Calculated properties

wurtzite beryllium oxide (space group P6_3mc), point defect H_O, 1 of 36 replaced by MACE-MPA-0+D3(BJ) (machine-learned potential) => ΔE_sub 5.42 eV
PdTeI (space group P42/mmc), Co substituting for Pd, 1 in 8 by r2SCAN meta-GGA => ΔE_sub 0.26 eV
K2H2MnOF5 (space group P2_1/m), point defect S_O, 1 of 4 replaced by HSE06 hybrid DFT (remark: not the ground state) => ΔE_sub 2.97 eV
full-Heusler Co2MnGa, point defect Mg_Mn, 1 of 8 replaced by DFT (PBEsol) => ΔE_sub 0.61 eV
CaLa2SnN (space group P2/m), point defect S_N, 1 of 6 replaced by DFT-LDA (remark: doubtful: it includes the strain energy of another functional's geometry) => ΔE_sub 0.18 eV
MgY4Ga3 (space group P4/mmm), point defect Ag_Mg, 1 of 4 replaced by r²SCAN+SOC (remark: doubtful: it includes the strain energy of another functional's geometry) => ΔE_sub -0.57 eV
ordered Sn0.1Ge0.9 (space group Cm), point defect P_Ge (site 4 of 5), 1 of 27 replaced by r2SCAN meta-GGA => ΔE_sub 0.68 eV
CsTlTe (space group P3m1), Zn substituting for Tl, 1 in 9 by r2SCAN meta-GGA (remark: doubtful) => ΔE_sub 0.87 eV
HfZr3Se6Te2 (space group Cm), point defect Br_Se (site 4 of 6), 1 of 24 replaced by rev-vdW-DF2 (remark: doubtful: it includes the strain energy of another functional's geometry) => ΔE_sub -0.27 eV
Pd7Sn (space group Fm-3m), As substituting for Sn, 1 in 4 by PET-OMat-S (machine-learned potential) => ΔE_sub 1.00 eV
Hf4ZrS8Te2 (space group P3m1), point defect As_S (site 2 of 8), 1 of 24 replaced by MACE-MPA-0 (machine-learned potential) (remark: doubtful: it includes the strain energy of another functional's geometry) => ΔE_sub 2.41 eV
BaCa2Mg2Sn2 (space group R-3m), point defect Pb_Mg, 1 of 8 replaced by HSE06 hybrid DFT => ΔE_sub 0.39 eV
Sc2Nb3Ge3 (space group Amm2), point defect Sb_Ge (site 2 of 4), 1 of 12 replaced by rev-vdW-DF2 (remark: doubtful: it includes the strain energy of another functional's geometry) => ΔE_sub 0.55 eV
Ge7S3Se2Te2 (space group P1), point defect I_Te (site 2 of 2), 1 of 4 replaced by HSE06 hybrid DFT (remark: doubtful: it includes the strain energy of another functional's geometry) => ΔE_sub 1.12 eV
CuAl2O4 (space group I41/amd), Se substituting for Cu, 1 in 4 by SCAN+rVV10 (remark: doubtful: it includes the strain energy of another functional's geometry) => ΔE_sub 2.52 eV
NbTi5Si6 (space group Immm), point defect As_Si (site 1 of 3), 1 of 12 replaced by r2SCAN meta-GGA => ΔE_sub 0.00 eV